Calculated properties

| compound | system | theory | remark | result |
|---|---|---|---|---|
| a-SiOₓ (x = 1.75, Si40O70 model) | one He atom | PBE0-D3(BJ) on r2SCAN+rVV10 geometries | not checked against measurements; the glass is a bond-switching model | median of ETS − E_gas for permeation over 5 cells (TS: highest point of the easiest path through the glass, gas: free-gas reference state) 0.22 eV |
| glassy Y2Si2O7 | one H2 molecule, at one cell's bottleneck, in a ring of 3 Y, 2 Si and 5 O atoms, centred 1.8 Å from the nearest atom of the undisturbed glass, closest contact H to O 1.93 Å | r2SCAN+rVV10 | not checked against measurements; a learned potential made the glass; bonds of the glass change | permeation barrier (highest point on the lowest-barrier path through the glass, relative to the free gas) 1.43 eV; activation energy for diffusion, from the most stable site to the top of the easiest path through the glass 1.52 eV; zero-point vibrational energy correction to the permeation barrier height 0.18 eV |
| glassy GeSe2 | one HF molecule | PBE0-D3(BJ) on r2SCAN+rVV10 geometries | not checked against measurements; a learned potential made the glass; in some cells a lower path may be missing, or what the saddle joins is unconfirmed, or the top is approximate, as no saddle converged | median of ETS − E_gas for permeation over 5 cells (TS: highest point of the easiest path through the glass, gas: free-gas reference state) 0.04 eV; activation energy for diffusion, from the most stable site to the top of the easiest path through the glass (median of 5 cells) 0.42 eV |
| glassy GeO2 | one NH3 molecule, at one cell's bottleneck, in a ring of 7 Ge and 7 O atoms, centred 1.79 Å from the nearest atom of the undisturbed glass, closest contact H to O 1.69 Å | rev-vdW-DF2 on r2SCAN+rVV10 geometries | not checked against measurements; a learned potential made the glass; a lower path may be missing | permeation barrier (highest point on the lowest-barrier path through the glass, relative to the free gas) 0.35 eV; activation energy for diffusion, from the most stable site to the top of the easiest path through the glass 1.49 eV |
| glassy Ta3N5 | one He atom, at one cell's bottleneck, in a ring of 4 Ta and 4 N atoms, centred 1.82 Å from the nearest atom of the undisturbed glass, closest contact He to N 2.04 Å | r2SCAN on r2SCAN+rVV10 geometries | not checked against measurements; a learned potential made the glass | permeation barrier (highest point on the lowest-barrier path through the glass, relative to the free gas) 1.81 eV; activation energy for diffusion, from the most stable site to the top of the easiest path through the glass 1.51 eV |
| glassy TiO2 | one triplet O2 molecule, single-cell bottleneck, center-to-nearest-atom distance 1.35 Å in the pristine glass, closest approach 2.16 Å between O and Ti | r2SCAN on r2SCAN+rVV10 geometries | not checked against measurements; a learned potential made the glass; bonds of the glass change; the search can miss sites where the gas takes an electron or reacts; what the saddle joins is unconfirmed; the gas is partly an ion, which semilocal DFT favours; some of the gas's spin passes to the glass; the barrier is only a lower bound for its path; a lower path may be missing; the top is approximate, as no saddle converged | permeation barrier (highest point on the lowest-barrier path through the glass, relative to the free gas) 3.74 eV; activation energy for diffusion, from the most stable site to the top of the easiest path through the glass 2.89 eV |
| glassy WO3 | one Ar atom | rev-vdW-DF2 on r2SCAN+rVV10 geometries | not checked against measurements; a learned potential made the glass; its cells are open ones, with large voids; in some cells one of the path's saddles is unconfirmed, so the barrier may be too low, or a lower path may be missing, or the top is approximate, as no saddle converged | median of ETS − E_gas for permeation over 3 cells (TS: highest point of the easiest path through the glass, gas: free-gas reference state) -0.07 eV |
| glassy MgSiO3 | one triplet O2 molecule, at one cell's bottleneck, in a ring of 4 Mg, 2 Si and 6 O atoms, centred 1.98 Å from the nearest atom of the undisturbed glass, closest contact O to Mg 2.11 Å | r2SCAN+rVV10 | not checked against measurements; a learned potential made the glass; bonds of the glass change; the search can miss sites where the gas takes an electron or reacts; counted from a lower form of the glass; the gas is partly an ion, which semilocal DFT favours | permeation barrier (highest point on the lowest-barrier path through the glass, relative to the free gas) 2.04 eV; activation energy for diffusion, from the most stable site to the top of the easiest path through the glass 2.35 eV; zero-point vibrational energy correction to the permeation barrier height 0.06 eV |
| glassy Hf2Si2O5N2 | one N2 molecule, single-cell bottleneck, center-to-nearest-atom distance 1.81 Å in the pristine glass, closest approach 2.11 Å between N and Hf | r2SCAN+rVV10 | not checked against measurements; a learned potential made the glass; bonds of the glass change; for the intact gas, which may also react with the glass | permeation barrier (highest point on the lowest-barrier path through the glass, relative to the free gas) 3.92 eV; activation energy for diffusion, from the most stable site to the top of the easiest path through the glass 3.05 eV; zero-point vibrational energy correction to the permeation barrier height 0.09 eV |
| glassy La2Si2O7 | one Kr atom, single-cell bottleneck, center-to-nearest-atom distance 1.67 Å in the pristine glass, closest approach 2.85 Å between Kr and O | rev-vdW-DF2 on r2SCAN+rVV10 geometries | not checked against measurements; a learned potential made the glass; bonds of the glass change; a lower path may be missing; the top is approximate, as no saddle converged | permeation barrier (highest point on the lowest-barrier path through the glass, relative to the free gas) 3.16 eV; activation energy for diffusion, from the most stable site to the top of the easiest path through the glass 1.92 eV |
| normal-density SiO2 continuous random network generated by bond switching | one HCl molecule, at one cell's bottleneck, in a ring of 7 Si and 7 O atoms, centred 2.36 Å from the nearest atom of the undisturbed glass, closest contact H to O 1.47 Å | rev-vdW-DF2 on r2SCAN+rVV10 geometries | not checked against measurements; the glass is a bond-switching model | permeation barrier (highest point on the lowest-barrier path through the glass, relative to the free gas) 1.05 eV; activation energy for diffusion, from the most stable site to the top of the easiest path through the glass 1.41 eV |
| glassy TiSi2O6 | one Xe atom, at one cell's bottleneck, in a ring of 2 Ti, 4 Si and 6 O atoms, centred 1.86 Å from the nearest atom of the undisturbed glass, closest contact Xe to O 2.79 Å | r2SCAN+rVV10 | not checked against measurements; a learned potential made the glass | permeation barrier (highest point on the lowest-barrier path through the glass, relative to the free gas) 3.21 eV; activation energy for diffusion, from the most stable site to the top of the easiest path through the glass 3.41 eV; zero-point vibrational energy correction to the permeation barrier height 0.02 eV |
| amorphous Sc2O3 | one N2 molecule, at one cell's bottleneck, in a ring of 5 Sc and 5 O atoms, centred 1.63 Å from the nearest atom of the undisturbed glass, closest contact N to O 2.22 Å | PBE0-D3(BJ) on r2SCAN+rVV10 geometries | not checked against measurements; a learned potential made the glass; bonds of the glass change; for the intact gas, which may also react with the glass; a lower path may be missing | permeation barrier (highest point on the lowest-barrier path through the glass, relative to the free gas) 4.67 eV; activation energy for diffusion, from the most stable site to the top of the easiest path through the glass 2.82 eV |
| Si-rich hydrogenated amorphous silicon nitride (a-SiN:H, 13 at.% H, Si52N56H16 supercell) | one He atom, at one cell's bottleneck, in a ring of 4 Si and 4 N atoms, centred 1.87 Å from the nearest atom of the undisturbed glass, closest contact He to N 2.01 Å | PBE0-D3(BJ) on r2SCAN+rVV10 geometries | not checked against measurements; the glass is a bond-switching model | permeation barrier (highest point on the lowest-barrier path through the glass, relative to the free gas) 1.95 eV; activation energy for diffusion, from the most stable site to the top of the easiest path through the glass 2.00 eV |
| glassy LaAlO3 | one He atom, at one cell's bottleneck, in a ring of 2 Al, 2 La and 4 O atoms, centred 1.83 Å from the nearest atom of the undisturbed glass, closest contact He to O 2.09 Å | PBE0-D3(BJ) on r2SCAN+rVV10 geometries | not checked against measurements; a learned potential made the glass; the top is approximate, as no saddle converged | permeation barrier (highest point on the lowest-barrier path through the glass, relative to the free gas) 1.37 eV; activation energy for diffusion, from the most stable site to the top of the easiest path through the glass 1.20 eV |
| amorphous HfAl2O5 | one Kr atom, at one cell's bottleneck, in a ring of 4 Al, 1 Hf and 5 O atoms, centred 1 Å from the nearest atom of the undisturbed glass, closest contact Kr to O 2.55 Å | r2SCAN+rVV10 | not checked against measurements; a learned potential made the glass; bonds of the glass change; one of the path's saddles is unconfirmed, so the barrier may be too low; a lower path may be missing | permeation barrier (highest point on the lowest-barrier path through the glass, relative to the free gas) 6.60 eV; zero-point vibrational energy correction to the permeation barrier height 0.03 eV |
| glassy As2Se3 | one N2 molecule, single-cell bottleneck, center-to-nearest-atom distance 2.44 Å in the pristine glass, closest approach 2.86 Å between N and Se | rev-vdW-DF2 on r2SCAN+rVV10 geometries | not checked against measurements; a learned potential made the glass; the top is approximate, as no saddle converged | permeation barrier (highest point on the lowest-barrier path through the glass, relative to the free gas) 0.63 eV; activation energy for diffusion, from the most stable site to the top of the easiest path through the glass 0.79 eV |
| glassy InGaZnO4 | one Ar atom | rev-vdW-DF2 on r2SCAN+rVV10 geometries | not checked against measurements; a learned potential made the glass; in some cells the gas only turns or shifts at the saddle, or the barrier is only a lower bound for its path, or a lower path may be missing, or the top is approximate, as no saddle converged, or one of the path's saddles is unconfirmed, so the barrier may be too low | median of ETS − E_gas for permeation over 5 cells (TS: highest point of the easiest path through the glass, gas: free-gas reference state) 4.26 eV; activation energy for diffusion, from the most stable site to the top of the easiest path through the glass (median of 5 cells) 2.59 eV |
| glassy GeS2 | one HF molecule, single-cell bottleneck, center-to-nearest-atom distance 2.71 Å in the pristine glass, closest approach 2.42 Å between H and S | rev-vdW-DF2 on r2SCAN+rVV10 geometries | not checked against measurements; a learned potential made the glass | permeation barrier (highest point on the lowest-barrier path through the glass, relative to the free gas) -0.07 eV; activation energy for diffusion, from the most stable site to the top of the easiest path through the glass 0.35 eV |